According to vdW-DF-C09, monoclinic ordered In0.25Al0.375Ga0.375As (C2) (remark: doubtful: it includes the strain energy of another functional's geometry) has a formation energy referenced to the Amm2 phases of InGa3As4 and InAl3As4 of 2.602 meV atom⁻¹.